{"compound": "ordered In0.5Ga0.5Bi", "space_group": "P4_2/nmc", "system": "(001) surface, 9.9 Å film", "method": "PW91", "work function [eV]": 4.28}
{"compound": "S4 Ta1 W1", "system": "free-standing 2D crystal", "method": "revPBE", "work function [eV]": 5.73}
{"compound": "Al", "system": "(001) surface, 10.0 Å film", "method": "r2SCAN", "remark": "doubtful", "work function [eV]": 4.37, "experiment": "work function 4.41 eV (fcc, (001) face)"}
{"compound": "WC-type TaC", "space_group": "P-6m2", "system": "(11-20) surface, 9.1 Å film", "method": "PBE", "work function [eV]": 4.15, "experiment": "TaC (Fm-3m): work function 3.8 eV"}